DFT results

When Mn4BiSb3 in Pmm2 is calculated with r2SCAN, the average QTAIM charge of Mn is 0.63 e, the average QTAIM charge of Bi is -0.48 e and the average QTAIM charge of Sb is -0.68 e.

We ran r²SCAN+rVV10 on Hg2CrTa2Se6 in C2/m and found that its average QTAIM charge of Hg is 0.06 e, its average QTAIM charge of Cr is 1.19 e, its average QTAIM charge of Ta is 1.83 e and its average QTAIM charge of Se is -0.83 e.

We ran r2SCAN on Al9Ni4La11 in Cmmm, #65 and found that its average QTAIM charge of La is 1.11 e, its average QTAIM charge of Ni is -1.23 e and its average QTAIM charge of Al is -0.82 e.

When Mn5Fe(PO4)6 in P1 is calculated with r²SCAN+U, the average QTAIM charge of Mn is 1.91 e, the average QTAIM charge of Fe is 2.07 e, the average QTAIM charge of P is 3.90 e and the average QTAIM charge of O is -1.46 e.